HSE06 with spin–orbit coupling predicts that the Si1−xGex (x = 0.25)/Si1−xSnx (x = 0.125) heterojunction, coherently strained to (001)-oriented Si0.59375Ge0.40625 has an electron barrier from the first layer into the second of 0.0247 eV, a hole barrier from the first layer into the second of -0.153 eV, a calculated first layer's gap of 0.927 eV and a calculated second layer's gap of 0.799 eV.

HSE06 with spin–orbit coupling predicts that the InAs1−xPx (x = 0.5)/InxAl1−xAs (x = 0.4375) heterojunction, coherently strained to (001)-oriented InP has an electron barrier from the first layer into the second of 0.542 eV, a hole barrier from the first layer into the second of 0.152 eV, a calculated first layer's gap of 0.834 eV and a calculated second layer's gap of 1.53 eV.

HSE06 with spin–orbit coupling predicts that the GaAs1−xSbx (x = 0.6875)/AlAs1−xSbx (x = 0.5625) heterojunction, coherently strained to (110)-oriented AlAs0.4375Sb0.5625 has an electron barrier from the first layer into the second of 0.318 eV, a hole barrier from the first layer into the second of 0.585 eV, a calculated first layer's gap of 0.621 eV and a calculated second layer's gap of 1.52 eV.

HSE06 with spin–orbit coupling predicts that Cd0.5625Mg0.4375Se/MgS0.5Te0.5 on GaSb(001) has an electron barrier from the first layer into the second of 1.07 eV, a hole barrier from the first layer into the second of -0.281 eV, a calculated first layer's gap of 2.17 eV and a calculated second layer's gap of 2.96 eV.